First-principles data

Within r2SCAN + spin-orbit coupling, YCoSi2 [Cmcm] (remark: not checked against measurements) is found to have an A$_{FS}$ (sum of spin-up and spin-down) of 23.9 Å⁻², a mean Fermi velocity v$_F$ of 5.72 ×10⁵ m/s and a Fermi-level DOS per atom of 0.430 states/(eV atom).